Simulation summary

Compound, Space group, Case, Theory, Remark, Result
β-silicon nitride, #176, "Ir-for-Si substitution (Ir_Si), net magnetization 0 μB (q = -3), 1 μB (q = -4)", HISS, a lower electronic state was found; an unsure charge correction; such values missed their lab check, "vertical emission energy for radiative capture of an electron by the defect in charge state -3 0.34 eV; vertical excitation energy from the defect level to the CBM, initial charge state -4 2.87 eV; vertical emission energy for radiative hole capture at charge state -4 3.76 eV; E_abs for hole photoemission to the valence band from q = -3 (vertical) 6.28 eV"
alpha-quartz silica, #154, "Os-for-Si substitution (Os_Si), net magnetization 2 μB (q = +2), 1 μB (q = +1)", r2SCAN, the spin is unsure; such energies were too low in their lab check, vertical emission energy for radiative capture of an electron by the defect in charge state +2 4.98 eV; E_abs for hole photoemission to the valence band from q = +2 (vertical) 1.63 eV
monoclinic zirconia, #14, "Rh-for-Zr substitution (Rh_Zr), net magnetization 1 μB (q = 0), 0 μB (q = -1)", HSE06, the host also self-traps holes; such energies were too low in their lab check, vertical emission energy for radiative hole capture at charge state -1 1.02 eV; E_abs for hole photoemission to the valence band from q = 0 (vertical) 2.66 eV
β-gallium oxide, #12, "Ga vacancy (V_Ga), Ga sublattice position coordinated by 4 O atoms, mean separation 1.84 Å, total spin magnetization 2 μB (charge state -1), 1 μB (charge state -2), metastable state of the -2 defect", HISS, one charge is never the lowest (negative U); the host also self-traps holes; such values missed their lab check, vertical emission energy for radiative hole capture at charge state -2 1.48 eV; E_abs for hole photoemission to the valence band from q = -1 (vertical) 4.33 eV
carbon (C), #227, "Ge-vacancy complex (Ge_C–V_C), net magnetization 1 μB (q = -1), 0 μB (q = -2)", HSE06, such energies were too low in their lab check, "vertical emission energy for radiative capture of an electron by the defect in charge state -1 2.47 eV; vertical excitation energy from the defect level to the CBM, initial charge state -2 2.58 eV; vertical emission energy for radiative hole capture at charge state -2 2.71 eV; E_abs for hole photoemission to the valence band from q = -1 (vertical) 2.82 eV"
monoclinic hafnium oxide, -, "N-for-O substitution (N_O), O sublattice position coordinated by 3 Hf atoms, mean separation 2.08 Å, total spin magnetization 1 μB (charge state +2), 0 μB (charge state +1), metastable state of the +1 defect", HISS, it has rearranged away from the named sites; one charge is never the lowest (negative U); the host also self-traps holes; such values missed their lab check, vertical emission energy for radiative hole capture at charge state +1 0.95 eV; E_abs for hole photoemission to the valence band from q = +2 (vertical) 4.10 eV
hexagonal lanthanum oxide, -, "La vacancy (V_La), net magnetization 1 μB (q = -2), 0 μB (q = -3)", HISS, one charge is never the lowest (negative U); such values missed their lab check, vertical emission energy for radiative capture of an electron by the defect in charge state -2 3.05 eV
gallium nitride (GaN), -, "native Ga interstitial (Ga_i), net magnetization 0 μB (q = +3), 1 μB (q = +2)", HISS, such values missed their lab check, "vertical emission energy for radiative capture of an electron by the defect in charge state +3 0.76 eV; vertical excitation energy from the defect level to the CBM, initial charge state +2 2.56 eV; vertical emission energy for radiative hole capture at charge state +2 1.50 eV; E_abs for hole photoemission to the valence band from q = +3 (vertical) 3.30 eV"